{"formula": "NaV6O11", "sg": "Cmc21", "xc": "r²SCAN+U shifted to the HSE06 gap", "calculated blueshift of the absorption onset from the bandgap [eV]": 0.03, "direct optical absorption onset E_onset at 10 μm⁻¹ [eV]": 1.53, "absorption coefficient at 589 nm from direct transitions [per μm]": 26, "limiting efficiency of a 0.5-micrometre-thick solar cell based on the direct absorption spectrum [%]": 32.0}
{"formula": "NaLi2Sb3S6", "sg": "C2/m", "xc": "r²SCAN shifted to the HSE06 gap", "calculated blueshift of the absorption onset from the bandgap [eV]": 0.38, "direct optical absorption onset E_onset at 10 μm⁻¹ [eV]": 2.51, "absorption coefficient at 589 nm from direct transitions [per μm]": 3.0, "limiting efficiency of a 0.5-micrometre-thick solar cell based on the direct absorption spectrum [%]": 21.1}
{"formula": "K3Bi2ScSe6", "sg": "C2/m, #12", "xc": "r²SCAN shifted to the HSE06 gap with spin–orbit coupling", "calculated blueshift of the absorption onset from the bandgap [eV]": 0.25, "direct optical absorption onset E_onset at 10 μm⁻¹ [eV]": 2.09, "absorption coefficient at 589 nm from direct transitions [per μm]": 13, "limiting efficiency of a 0.5-micrometre-thick solar cell based on the direct absorption spectrum [%]": 20.8}
{"formula": "FrRb2Au3P2", "sg": "R-3m, #166", "xc": "r²SCAN+rVV10 shifted to the HSE06 gap", "calculated blueshift of the absorption onset from the bandgap [eV]": 0.36, "direct optical absorption onset E_onset at 10 μm⁻¹ [eV]": 2.45, "absorption coefficient at 589 nm from direct transitions [per μm]": 0.78, "limiting efficiency of a 0.5-micrometre-thick solar cell based on the direct absorption spectrum [%]": 20.7}
{"formula": "BaCuSiTe3", "sg": "Pc, #7", "xc": "r²SCAN+rVV10 shifted to the HSE06 gap", "calculated blueshift of the absorption onset from the bandgap [eV]": 0.19, "direct optical absorption onset E_onset at 10 μm⁻¹ [eV]": 2.53, "absorption coefficient at 589 nm from direct transitions [per μm]": 0.00, "limiting efficiency of a 0.5-micrometre-thick solar cell based on the direct absorption spectrum [%]": 14.8}
{"formula": "RbNaZn2Sb2", "sg": "P-3m1, #164", "xc": "r²SCAN+rVV10 shifted to the HSE06 gap", "calculated blueshift of the absorption onset from the bandgap [eV]": 0.15, "direct optical absorption onset E_onset at 10 μm⁻¹ [eV]": 1.83, "absorption coefficient at 589 nm from direct transitions [per μm]": 12, "limiting efficiency of a 0.5-micrometre-thick solar cell based on the direct absorption spectrum [%]": 28.5}
{"formula": "NaLiMoCl6", "sg": "P-31c, #163", "xc": "r²SCAN+U shifted to the HSE06 gap", "calculated blueshift of the absorption onset from the bandgap [eV]": 0.24, "direct optical absorption onset E_onset at 10 μm⁻¹ [eV]": 2.87, "absorption coefficient at 589 nm from direct transitions [per μm]": 0.50, "limiting efficiency of a 0.5-micrometre-thick solar cell based on the direct absorption spectrum [%]": 22.8}
{"formula": "CsWCl6", "sg": "R-3, #148", "xc": "r²SCAN+U+rVV10 shifted to the HSE06 gap", "calculated blueshift of the absorption onset from the bandgap [eV]": 0.62, "direct optical absorption onset E_onset at 10 μm⁻¹ [eV]": 2.49, "absorption coefficient at 589 nm from direct transitions [per μm]": 4.0, "limiting efficiency of a 0.5-micrometre-thick solar cell based on the direct absorption spectrum [%]": 12.2}
{"formula": "Tl3Nd2SmSe6", "sg": "C2/m", "xc": "r²SCAN+rVV10 shifted to the HSE06 gap", "remark": "4f levels left out", "calculated blueshift of the absorption onset from the bandgap [eV]": 0.99, "direct optical absorption onset E_onset at 10 μm⁻¹ [eV]": 3.41, "absorption coefficient at 589 nm from direct transitions [per μm]": 0.00, "limiting efficiency of a 0.5-micrometre-thick solar cell based on the direct absorption spectrum [%]": 5.6}
{"formula": "Na3LiZnRuO6", "sg": "C2, #5", "xc": "r²SCAN shifted to the HSE06 gap", "calculated blueshift of the absorption onset from the bandgap [eV]": 0.12, "direct optical absorption onset E_onset at 10 μm⁻¹ [eV]": 0.63, "absorption coefficient at 589 nm from direct transitions [per μm]": 26, "limiting efficiency of a 0.5-micrometre-thick solar cell based on the direct absorption spectrum [%]": 14.0}
{"formula": "BaAgScTe3", "sg": "P2_1/m, #11", "xc": "r²SCAN+rVV10 shifted to the HSE06 gap", "calculated blueshift of the absorption onset from the bandgap [eV]": 0.42, "direct optical absorption onset E_onset at 10 μm⁻¹ [eV]": 2.26, "absorption coefficient at 589 nm from direct transitions [per μm]": 4.2, "limiting efficiency of a 0.5-micrometre-thick solar cell based on the direct absorption spectrum [%]": 19.7}
{"formula": "MnCrO4", "sg": "C2/m, #12", "xc": "r²SCAN+U shifted to the HSE06 gap", "calculated blueshift of the absorption onset from the bandgap [eV]": 0.17, "direct optical absorption onset E_onset at 10 μm⁻¹ [eV]": 2.52, "absorption coefficient at 589 nm from direct transitions [per μm]": 0.00, "limiting efficiency of a 0.5-micrometre-thick solar cell based on the direct absorption spectrum [%]": 13.6}
{"formula": "Ca6Se5", "sg": "C2/m", "xc": "r²SCAN+rVV10 shifted to the HSE06 gap", "calculated blueshift of the absorption onset from the bandgap [eV]": 0.23, "direct optical absorption onset E_onset at 10 μm⁻¹ [eV]": 1.59, "absorption coefficient at 589 nm from direct transitions [per μm]": 20, "limiting efficiency of a 0.5-micrometre-thick solar cell based on the direct absorption spectrum [%]": 24.0}
{"formula": "YRhO3", "sg": "Pnma, #62", "xc": "r²SCAN shifted to the HSE06 gap", "calculated blueshift of the absorption onset from the bandgap [eV]": 0.23, "direct optical absorption onset E_onset at 10 μm⁻¹ [eV]": 3.13, "absorption coefficient at 589 nm from direct transitions [per μm]": 0.00, "limiting efficiency of a 0.5-micrometre-thick solar cell based on the direct absorption spectrum [%]": 6.2}
{"formula": "Tl2BeSiTe4", "sg": "I-42m, #121", "xc": "r²SCAN shifted to the HSE06 gap with spin–orbit coupling", "calculated blueshift of the absorption onset from the bandgap [eV]": 0.46, "direct optical absorption onset E_onset at 10 μm⁻¹ [eV]": 1.79, "absorption coefficient at 589 nm from direct transitions [per μm]": 15, "limiting efficiency of a 0.5-micrometre-thick solar cell based on the direct absorption spectrum [%]": 11.8}
{"formula": "Al2CrO5", "sg": "Cmcm", "xc": "r²SCAN+U shifted to the HSE06 gap", "calculated blueshift of the absorption onset from the bandgap [eV]": 0.11, "direct optical absorption onset E_onset at 10 μm⁻¹ [eV]": 2.72, "absorption coefficient at 589 nm from direct transitions [per μm]": 0.00, "limiting efficiency of a 0.5-micrometre-thick solar cell based on the direct absorption spectrum [%]": 8.4}
{"formula": "K2EuMgSb2", "sg": "Pmc21", "xc": "r²SCAN+rVV10 shifted to the HSE06 gap", "calculated blueshift of the absorption onset from the bandgap [eV]": 0.01, "direct optical absorption onset E_onset at 10 μm⁻¹ [eV]": 1.88, "absorption coefficient at 589 nm from direct transitions [per μm]": 6.0, "limiting efficiency of a 0.5-micrometre-thick solar cell based on the direct absorption spectrum [%]": 30.9}
{"formula": "Sr2CdReO6", "sg": "C2/m, #12", "xc": "r²SCAN shifted to the HSE06 gap", "calculated blueshift of the absorption onset from the bandgap [eV]": 0.09, "direct optical absorption onset E_onset at 10 μm⁻¹ [eV]": 2.65, "absorption coefficient at 589 nm from direct transitions [per μm]": 2.8, "limiting efficiency of a 0.5-micrometre-thick solar cell based on the direct absorption spectrum [%]": 21.8}
{"formula": "CsRbAs2S4", "sg": "C2", "xc": "r²SCAN+rVV10 shifted to the HSE06 gap", "calculated blueshift of the absorption onset from the bandgap [eV]": 0.06, "direct optical absorption onset E_onset at 10 μm⁻¹ [eV]": 3.27, "absorption coefficient at 589 nm from direct transitions [per μm]": 0.00, "limiting efficiency of a 0.5-micrometre-thick solar cell based on the direct absorption spectrum [%]": 6.9}
{"formula": "CuP2Se", "sg": "Pbca, #61", "xc": "r²SCAN+rVV10 shifted to the HSE06 gap", "calculated blueshift of the absorption onset from the bandgap [eV]": 0.22, "direct optical absorption onset E_onset at 10 μm⁻¹ [eV]": 2.05, "absorption coefficient at 589 nm from direct transitions [per μm]": 14, "limiting efficiency of a 0.5-micrometre-thick solar cell based on the direct absorption spectrum [%]": 25.8}
{"formula": "Rb3CeU2Se6", "sg": "C2/m, #12", "xc": "r²SCAN+rVV10 shifted to the HSE06 gap", "calculated blueshift of the absorption onset from the bandgap [eV]": 0.00, "direct optical absorption onset E_onset at 10 μm⁻¹ [eV]": 1.29, "absorption coefficient at 589 nm from direct transitions [per μm]": 9.4, "limiting efficiency of a 0.5-micrometre-thick solar cell based on the direct absorption spectrum [%]": 31.4}
{"formula": "PbS", "sg": "P6_3/m, #176", "xc": "r²SCAN+rVV10 shifted to the HSE06 gap", "calculated blueshift of the absorption onset from the bandgap [eV]": 0.31, "direct optical absorption onset E_onset at 10 μm⁻¹ [eV]": 2.35, "absorption coefficient at 589 nm from direct transitions [per μm]": 0.00, "limiting efficiency of a 0.5-micrometre-thick solar cell based on the direct absorption spectrum [%]": 14.3}
{"formula": "BiPCl", "sg": "C2/m, #12", "xc": "r²SCAN+rVV10 shifted to the HSE06 gap", "calculated blueshift of the absorption onset from the bandgap [eV]": 0.44, "direct optical absorption onset E_onset at 10 μm⁻¹ [eV]": 2.50, "absorption coefficient at 589 nm from direct transitions [per μm]": 1.9, "limiting efficiency of a 0.5-micrometre-thick solar cell based on the direct absorption spectrum [%]": 20.1}
{"formula": "TiV(PO4)3", "sg": "R3c", "xc": "r²SCAN shifted to the HSE06 gap", "calculated blueshift of the absorption onset from the bandgap [eV]": 0.05, "direct optical absorption onset E_onset at 10 μm⁻¹ [eV]": 2.94, "absorption coefficient at 589 nm from direct transitions [per μm]": 0.00, "limiting efficiency of a 0.5-micrometre-thick solar cell based on the direct absorption spectrum [%]": 8.9}